| Compound | Space group | System | Method | Remark | Result |
|---|---|---|---|---|---|
| VAlO4 | No. 216 | at a pressure of 6 GPa | MACE-MPA-0 (machine-learned potential) | - | volume per atom 21 Å³/atom |
| SnIrV | No. 216 | - | PET-OMat-S (machine-learned potential) | - | heat of formation -0.3 eV per atom |
| MgBaSe2 | No. 63 | - | HSE03 | - | computed Eg^dir 2.860 eV |
| TeSe2 | No. 12 | under biaxial strain of -4.5% in the (100) plane, other dimensions fixed | PBEsol+D3(BJ) | - | strain energy per atom 35.90 meV atom⁻¹; average in-plane normal stress (+ tensile, − compressive) -4.569 GPa |
| Al2Ga2Cd3ZnCa2 | No. 5 | - | PBEsol | - | mean density of states in a window of roughly ±0.2 eV centred on EF 0.330 states/eV per atom |
| AlInZn | No. 129 | - | HSEsol+SOC | - | computed band-gap energy 0.0 eV |
| AlGa3N3P | No. 156 | - | HSE06 | doubtful: it includes the strain energy of another functional's geometry | heat of formation -0.5 eV per atom |
| PbCaSO6 | No. 149 | - | r2SCAN | - | unit-cell edge length a 5.135 Å; lattice constant c 4.879 Å; density 5.593 g cm⁻³; nearest-neighbor distance averaged over all atoms 1.819 Å |
| V4CP2N | No. 164 | - | r2SCAN+SOC | - | computed band-gap energy 0.0 eV |
| Nb5MoN6 | No. 189 | - | PET-OMat-S (machine-learned potential) | - | minimum optical phonon frequency ω_min at the Γ point (imaginary modes negative) 189.1 cm-1 |
| MgK2H3F | No. 71 | +2% (001) biaxial strain | r2SCAN+D3(BJ) | - | volume per atom 16 Å³/atom |
| YHfTaO6 | P42nm | - | r2SCAN+D3(BJ)-ATM | - | orientationally averaged effective hole mass (harmonic average) 2.358 m₀ |